Calculated properties

hexagonal Pd2Ge3 (P63/mmc) by DFT-PBEsol -> lowest optical phonon at the zone centre (negative if imaginary) 38.66 cm⁻¹
trigonal YTaN2O (P3221) by DFT-r2SCAN -> lowest optical phonon at the zone centre (negative if imaginary) -192.4 cm⁻¹
NpCuTe2 (P21/c) by PET-OMat-S (machine-learned potential) (remark: doubtful: it relaxed to a cell whose proportions differ from the given one's by over 8%) -> lowest optical phonon at the zone centre (negative if imaginary) 35.79 cm⁻¹
Au2Pb (Fd-3m), -1.5% biaxial strain in the (001) plane, other dimensions held by DFT-r2SCAN -> lowest optical phonon at the zone centre (negative if imaginary) -30.14 cm⁻¹